Simulation summary

Compound	Functional	Remark	ΔH(298 K) of reaction [eV]
reaction of MoCl5(g) with 5/4 Si2H6(g) to give Mo(s), 5/2 SiCl2(g) and 15/4 H2(g)	ωB97M(2) with measured sublimation enthalpies	the same calculation in ωB97M-V missed its lab check	-0.99